K2Mn2C12O12·2H2O (P21/c), neutral K vacancy, K-rich; r2SCAN+rVV10; unrelaxed defect formation energy: 4.31 eV
YZn$_{12}$ (#139), neutral Zn monovacancy, Wyckoff site 8f, x = 0.25, y = 0.25, z = 0.25, Zn-rich chemical potential; r²SCAN; unrelaxed defect formation energy: 1.00 eV
ullmannite-type IrSbS, neutral Ir monovacancy, Ir-rich regime; r²SCAN; unrelaxed defect formation energy: 3.75 eV; total magnetic moment change ΔM: 1 μ_B
yttrium orthovanadate (#141), neutral Y monovacancy, Y-rich regime; r²SCAN; unrelaxed defect formation energy: 17.40 eV; total magnetic moment change ΔM: 1 μ_B
Ba$_{3}$Al$_{2}$Sn$_{2}$ (#71), neutral Sn monovacancy, Sn-rich regime; r²SCAN; unrelaxed defect formation energy: 2.99 eV
AgCr$_{2}$S$_{4}$ (#227), neutral S monovacancy, S-rich regime; r²SCAN; unrelaxed defect formation energy: 2.12 eV; total magnetic moment change ΔM: 1.1 μ_B
AlB2-type tantalum diboride, neutral B monovacancy, B-rich regime; r²SCAN; unrelaxed defect formation energy: -0.52 eV; total magnetic moment change ΔM: 0.0 μ_B
Fe$_{5}$Si (#164), neutral Fe monovacancy, Wyckoff 2d, x = 1/3, y = 2/3, z = 0.68, iron-rich growth; r²SCAN; unrelaxed defect formation energy: 1.57 eV; total magnetic moment change ΔM: -1.9 μ_B
D8m pentatungsten trisilicide, neutral Si monovacancy, Wyckoff position 4a at (0, 0, 0.25), Si-rich limit; r²SCAN; unrelaxed defect formation energy: 1.96 eV; total magnetic moment change ΔM: 0.0 μ_B
TaPd (#129), neutral Ta monovacancy, Ta-rich regime; r²SCAN; unrelaxed defect formation energy: 3.02 eV; total magnetic moment change ΔM: 0.0 μ_B
RhPdZnAl (P4mm), neutral Pd vacancy, Pd-rich; r²SCAN; unrelaxed defect formation energy: 1.78 eV; total magnetic moment change ΔM: 0.0 μ_B
BaZn$_{3}$(BO$_{3}$)$_{2}$F$_{2}$ (#147), neutral F monovacancy, F-rich regime; r²SCAN; unrelaxed defect formation energy: 6.08 eV; total magnetic moment change ΔM: 1 μ_B
Ir$_{3}$Ge$_{7}$ (#229), neutral Ir monovacancy, Ir-rich regime; r²SCAN; unrelaxed defect formation energy: 3.87 eV; total magnetic moment change ΔM: 0.0 μ_B
YNi$_{3}$Al$_{9}$ (#155), neutral Al monovacancy, Al-rich chemical potential, lattice site 6c, frac. coords. [0, 0, 0.39]; r²SCAN; unrelaxed defect formation energy: 2.91 eV; total magnetic moment change ΔM: 0.0 μ_B
CaCu$_{3}$Co$_{4}$O$_{12}$ (#204), neutral Co monovacancy, Co-rich regime; r2SCAN+U; unrelaxed defect formation energy: 6.33 eV; total magnetic moment change ΔM: 0.2 μ_B
antiperovskite Mn$_{3}$SnN (#221), neutral Mn monovacancy, Mn-rich regime; r²SCAN; unrelaxed defect formation energy: 0.80 eV; total magnetic moment change ΔM: 2.7 μ_B
Ag$_{2}$CdSiTe$_{4}$ (#121), neutral Si monovacancy, Si-rich regime; r2SCAN+rVV10; unrelaxed defect formation energy: 2.89 eV; total magnetic moment change ΔM: 2.1 μ_B
Na2Ba2UO2S4 (P-1), neutral S vacancy, site 2i at 0.32 0.66 0.82, S-rich; r²SCAN; unrelaxed defect formation energy: 3.33 eV; total magnetic moment change ΔM: 2 μ_B
Mn$_{6}$Ni$_{16}$P$_{7}$ (#225), neutral Mn monovacancy, Mn-rich regime; r²SCAN (remark: ends as Ni on Mn's site beside a vacancy of Ni); unrelaxed defect formation energy: 1.63 eV; total magnetic moment change ΔM: 4.1 μ_B
τ-manganese aluminum, neutral Al monovacancy, Al-rich regime; r²SCAN; unrelaxed defect formation energy: 2.77 eV; total magnetic moment change ΔM: 0.0 μ_B
MoNiP$_{8}$ (#163), neutral Mo monovacancy, Mo-rich regime; r²SCAN; unrelaxed defect formation energy: 3.47 eV; total magnetic moment change ΔM: 0.0 μ_B
Ag$_{2}$HgSnS$_{4}$ (#121), neutral S monovacancy, S-rich regime; r2SCAN+rVV10; unrelaxed defect formation energy: 2.47 eV; total magnetic moment change ΔM: 0.0 μ_B
LiCaP$_{3}$O$_{9}$ (#2), neutral P monovacancy, 2i, frac. coords. 0.28 0.84 0.45, μ_P at the P-rich limit; r²SCAN; unrelaxed defect formation energy: 15.86 eV; total magnetic moment change ΔM: 3 μ_B
Al$_{8}$SbAs$_{7}$ (#216), neutral Al monovacancy, Wyckoff 16e, x = 0.13, y = 0.13, z = 0.13, aluminum-rich growth conditions; r²SCAN; unrelaxed defect formation energy: 4.29 eV
EuZnGe (#194), neutral Zn monovacancy, Zn-rich regime; r²SCAN; unrelaxed defect formation energy: 1.36 eV; total magnetic moment change ΔM: -1.6 μ_B
Ba$_{5}$Ti$_{2}$N$_{6}$ (#2), neutral Ti monovacancy, 2i, frac. coords. 0.45 0.65 0.31, μ_Ti at the Ti-rich limit; r²SCAN; unrelaxed defect formation energy: 12.34 eV; total magnetic moment change ΔM: 2 μ_B
La$_{4}$MgIr (#216), neutral Ir monovacancy, Ir-rich regime; r²SCAN; unrelaxed defect formation energy: 2.89 eV; total magnetic moment change ΔM: 0.0 μ_B
Ca2SnGe2 (P4/mbm), neutral Ca vacancy, Ca-rich; r²SCAN; unrelaxed defect formation energy: 3.25 eV
tritin tetroxide (#14), neutral O monovacancy, Wyckoff 4e, x = 0.23, y = 0.68, z = 0.5, oxygen-rich growth conditions; r2SCAN+rVV10; unrelaxed defect formation energy: 4.70 eV; total magnetic moment change ΔM: 0.0 μ_B
TmRe$_{2}$ (#194), neutral Re monovacancy, Wyckoff position 6h (0.83, 0.66, 0.25), in the Re-rich limit; r²SCAN; unrelaxed defect formation energy: 3.57 eV; net magnetic moment change without the 4f contribution: 0.0 μ_B
Zn5TeSe4 (I-4m2), neutral Se vacancy, site 4f at 0 0.5 0.65, Se-rich; r²SCAN; unrelaxed defect formation energy: 4.56 eV; total magnetic moment change ΔM: 0.0 μ_B
Zr$_{3}$AlN (#63), neutral Zr monovacancy, Wyckoff site 8f, x = 0, y = 0.37, z = 0.04, Zr-rich chemical potential; r²SCAN; unrelaxed defect formation energy: 4.21 eV; total magnetic moment change ΔM: 0.0 μ_B